Simulation summary

Formula; Case; Functional; Remark; Integrated absorption intensity A gained per cell, as for one IR line of equal height [km/mol]
otherwise H-covered Si(001)-2×1; gain peak (mostly the Si-H stretch of SiH bonded to three Si) in the infrared difference spectrum (after less before, reacting groups only, field normal to the surface, 20 cm-1 line width) of the step H2O(g) → OH* + H* (at the two atoms of one dimer (bare Si and bare Ge)), 2.4 nm² cell; r2SCAN+rVV10; "not checked against measurements; the product may have lower forms"; 21